First-principles data

compound & space group & system & theory & remark & result \\
\hline
Al3NAs2 & I-4m2 & at 4 GPa & r²SCAN & - & lowest zone-center optical phonon frequency (negative if imaginary) 89.22 1/cm; direction-averaged lattice contribution to the thermal conductivity at room temperature 26.62 W/(m K); lattice thermal conductivity perpendicular to the c axis at room temperature 31.00 W/(m K); mean phonon thermal conductivity κph at room temperature, excluding phonon-isotope scattering 26.62 W/(m K) \\
Al3PAsSb & P3m1 & - & PET-MAD-S 1.6 (machine-learned potential) & - & bulk elastic modulus 65 GPa \\
TiRuAuSn & I-4m2 & - & GGA-PBEsol & - & ΔEf -0.3 eV per atom \\
2H-WS2 & P63/mmc & +3.38% shear strain between [11-20] and [0001] & GFN1-xTB (tight binding) & doubtful: it relaxed to a cell whose proportions differ from the given one's by over 8% & strain energy per atom 0.719 meV atom⁻¹; shear stress τ 0.372 GPa \\